Calculated properties

In4P3As in R3m, (11-20) surface, 10.5 Å film by r2SCAN meta-GGA -> CBM depth below vacuum 3.99 eV